DFT results

With PET-OMAD-S (machine-learned potential), we obtain for cubic cesium tin telluride Cs4SnTe4 (No. 215) a volume of 49 Å³/atom.